DFT (r2SCAN) run on Rh5PtGa6 intermetallic (Immm, no. 71) finished: shear modulus μ = 68.9 GPa, E = 186 GPa, ν = 0.35, mass density = 11.3 g/cm^3, bulk modulus = 206 GPa, Ranganathan–Ostoja-Starzewski anisotropy index = 0.79
DFT (r2SCAN) run on Y3ZrAs4 (Cmmm) finished: shear modulus μ = 63.3 GPa, E = 155 GPa, ν = 0.22, mass density = 5.84 g/cm^3, bulk modulus = 92.2 GPa, Ranganathan–Ostoja-Starzewski anisotropy index = 0.59
r2SCAN+U run on manganese niobium vanadium oxide (Mn2NbV3O12) (P1, no. 1) finished: shear modulus μ = 48.4 GPa, E = 124 GPa, ν = 0.28, mass density = 4.34 g/cm^3, bulk modulus = 84.0 GPa, Ranganathan–Ostoja-Starzewski anisotropy index = 0.85
DFT (r2SCAN) run on Ca5LaPd6 intermetallic (Cmmm, no. 65) finished: shear modulus μ = 24.6 GPa, E = 65.0 GPa, ν = 0.32, mass density = 6.11 g/cm^3, bulk modulus = 61.4 GPa, Ranganathan–Ostoja-Starzewski anisotropy index = 0.06
DFT (r2SCAN) run on potassium hexafluorobismuthate (P4_2/mcm, no. 132) finished: shear modulus μ = 2.7 GPa, E = 7.7 GPa, ν = 0.44, mass density = 4.28 g/cm^3, bulk modulus = 20.5 GPa, Ranganathan–Ostoja-Starzewski anisotropy index = 13
DFT (r2SCAN) run on rhodium platinum germanide (RhPt2Ge4) (C2/m, no. 12) finished: shear modulus μ = 70.1 GPa, E = 180 GPa, ν = 0.29, mass density = 11 g/cm^3, bulk modulus = 136 GPa, Ranganathan–Ostoja-Starzewski anisotropy index = 0.85
DFT (r2SCAN) run on CuAg4 intermetallic (I4/mmm, no. 139) finished: shear modulus μ = 32.7 GPa, E = 89.3 GPa, ν = 0.37, mass density = 10.2 g/cm^3, bulk modulus = 111 GPa, Ranganathan–Ostoja-Starzewski anisotropy index = 1.2
DFT (r2SCAN) run on Cu6ZnO8 (Fm-3m) finished: shear modulus μ = 35.5 GPa, E = 98.7 GPa, ν = 0.39, mass density = 5.22 g/cm^3, bulk modulus = 152 GPa, Ranganathan–Ostoja-Starzewski anisotropy index = 0.11
DFT (r2SCAN) run on HfRh6Ga5 intermetallic (Cmmm, no. 65) finished: shear modulus μ = 76.3 GPa, E = 204 GPa, ν = 0.34, mass density = 11.2 g/cm^3, bulk modulus = 208 GPa, Ranganathan–Ostoja-Starzewski anisotropy index = 0.71
DFT (r2SCAN) run on Fe2NiRh9 intermetallic (P4/mmm, no. 123) finished: shear modulus μ = 121 GPa, E = 312 GPa, ν = 0.29, mass density = 11.4 g/cm^3, bulk modulus = 247 GPa, Ranganathan–Ostoja-Starzewski anisotropy index = 0.68
DFT (r2SCAN) run on bismuth zirconium niobium oxide (BiZrNbO6) (P-31c, no. 163) finished: shear modulus μ = 66.9 GPa, E = 174 GPa, ν = 0.30, mass density = 6.54 g/cm^3, bulk modulus = 134 GPa, Ranganathan–Ostoja-Starzewski anisotropy index = 0.67
DFT (r2SCAN) run on SrLaIn2 intermetallic (P4/mmm, no. 123) finished: shear modulus μ = 21.5 GPa, E = 55.0 GPa, ν = 0.28, mass density = 5.90 g/cm^3, bulk modulus = 41.0 GPa, Ranganathan–Ostoja-Starzewski anisotropy index = 2.3
DFT (r2SCAN) run on Sr3Cu4Si2 (C2/m) finished: shear modulus μ = 27.7 GPa, E = 71.2 GPa, ν = 0.28, mass density = 5.02 g/cm^3, bulk modulus = 53.5 GPa, Ranganathan–Ostoja-Starzewski anisotropy index = 1.1
DFT (r2SCAN) run on Ta2V3Mo intermetallic (R-3m, no. 166) finished: shear modulus μ = 87.9 GPa, E = 233 GPa, ν = 0.33, mass density = 11 g/cm^3, bulk modulus = 223 GPa, Ranganathan–Ostoja-Starzewski anisotropy index = 0.02
DFT (r2SCAN) run on NbCoNiPt (Pmmm) finished: shear modulus μ = 112 GPa, E = 287 GPa, ν = 0.29, mass density = 12.7 g/cm^3, bulk modulus = 223 GPa, Ranganathan–Ostoja-Starzewski anisotropy index = 0.39
DFT (r2SCAN) run on HfTa2Cr8Al intermetallic (P3m1, no. 156) finished: shear modulus μ = 84.7 GPa, E = 226 GPa, ν = 0.33, mass density = 9.98 g/cm^3, bulk modulus = 228 GPa, Ranganathan–Ostoja-Starzewski anisotropy index = 0.06